First-principles data

Formula  Method  Remark  Reaction free energy with each gas at 1 bar (200 °C) [eV]
the reaction 3 Mo(PF3)6(g) + SiH3N(CH3)2(g) → Mo3Si(s) + 18 PF3(g) + CH3NCH2(g) + 2 H2(g)  r2SCAN+rVV10//rev-vdW-DF2  this method missed its lab check, putting depositions too far uphill  -1.51